1. InGaZnO4 (IGZO) in #10, gallium–zinc defect pair (GaZn–ZnGa), Ga and Zn ordered in rows, charge 0, atom: O with 3 Ga at 1.92 to 1.94 Å and 1 Zn at 2.45 Å, 1.9 Å from the defect: PBEsol ΔSCF on r²SCAN geometries (remark: such values missed their lab check) O 1s binding energy shift with respect to the corresponding site in the pristine bulk 0.35 eV, O 1s core-level binding energy shift relative to the average over O sites in the perfect crystal 0.62 eV
2. α-quartz SiO2 in P3221, Ga on Si's site next to S on O's site, charge -1, atom: O with 1 Si at 1.58 Å and 1 Ga at 1.82 Å, 1.8 Å from the defect: r²SCAN ΔSCF (remark: such values missed their lab check) E_B(O 1s) − E_B(O 1s, perfect crystal) -2.45 eV, O 1s BE shift due to initial-state effects, relative to the perfect lattice -1.95 eV, final-state relaxation contribution to the O 1s BE shift from the perfect-lattice value -0.50 eV
3. SiO2/Si(001), O atom (bonded to 2 Si at 1.62 Å with an angle of 132°; 3.8 Å from the defect's centre; 3.0 Å into the amorphous SiO2 from the interface) at a Si dangling bond (backed by three Si, a model of the Pb1 centre) with added Cl (charge 0; at the interface) in a stack: HSE06 ΔSCF (remark: atoms' shifts narrowly missed their lab check; one small model of the interface) O 1s core-level shift relative to the same atom in the defect-free structure -0.15 eV
4. amorphous InGaZnO_x (In/Ga/Zn molar ratio 5/1/6), O atom (neighbours Zn at 1.98 Å (which has 5 O), Zn at 1.99 Å (5 O), Zn at 2.00 Å (5 O), In at 2.12 Å (5 O)), defect-free, quenched sample 4: HSE06 ΔSCF on r²SCAN geometries (remark: not checked against measurements; a learned potential made the glass) O 1s XPS binding energy shift vs. the mean over O atoms in the defect-free film 0.12 eV
5. amorphous HfO2 with 6.7 OH groups/nm², O atom (bonded to H and C; donating an H bond to O) of intact adsorbed acetylacetone (enol), coverage 0.84 per nm²: HSE06 ΔSCF on r²SCAN+rVV10 geometries (remark: not checked against measurements; one small patch, and a learned potential made the glass) core-level O 1s binding-energy shift (relative to O bonded to H and C in gaseous Hacac) -0.08 eV